formula & space group & system & theory & remark & result & measured \\
\hline
SrPt$_{2}$GaAl & I$\bar{4}$m2, tetragonal & copper replacing platinum ($\mathrm{Cu_{Pt}}$), 1 of 10 replaced & DFT (LDA) & - & DOS near E$_{F}$ (about ±0.4 eV) 0.470 states/eV per atom & - \\
Pt$_{6}$Ir$_{4}$AlCo & Amm2, orthorhombic & - & DFT-r2SCAN & not the ground state & magnetic moment 0.45 μB/atom & - \\
Nb$_{3}$W & P4/mmm, tetragonal & - & SevenNet-l3i5 (machine-learned potential) & - & V/N 17.8 A^3/atom & - \\
zinc-blende GaSb & F$\bar{4}$3m, cubic & boron replacing gallium ($\mathrm{B_{Ga}}$), 1 of 16 replaced & DFT-r2SCAN & - & calculated largest spacing between adjacent energy levels near the Fermi level 0.448 eV; calculated HOMO-LUMO energy gap ΔE$_{HL}$ 0.448 eV & undoped GaSb (F-43m): band gap = 0.67 eV (direct) \\
Y$_{2}$AgZn$_{4}$Al$_{3}$ & P$\bar{4}$m2, tetragonal & neutral zinc-site vacancy ($\mathrm{V_{Zn}}$) (site 3 of 3), 30-site supercell, all Δμ = 0 relative to the elemental phases & MS-B86bl & doubtful: it includes the strain energy of another functional's geometry & E$_{form}$ 0.85 eV & - \\
Zn$_{3}$CdSn$_{4}$As$_{6}$Sb$_{2}$ & P1, triclinic & - & DFT-PBEsol & - & enthalpy of mixing ΔH$_{mix}$ from the C2 end members Cd$_{2}$Sn$_{2}$As$_{3}$Sb and Zn$_{2}$Sn$_{2}$As$_{3}$Sb 5.112 meV atom⁻¹ & - \\
BaWO$_{4}$ & C2/c, monoclinic & cobalt replacing tungsten ($\mathrm{Co_{W}}$), 1 of 4 replaced & BLYP & doubtful: it includes the strain energy of another functional's geometry & substitution energy 8.62 eV & - \\
Hf$_{2}$ZrTiSi$_{8}$ & C222, orthorhombic & neutral zirconium antisite on the hafnium site ($\mathrm{Zr_{Hf}}$), 24-site supercell, all Δμ = 0 relative to the elemental phases & revTPSS & doubtful: it includes the strain energy of another functional's geometry & E$_{form}$ -0.12 eV & - \\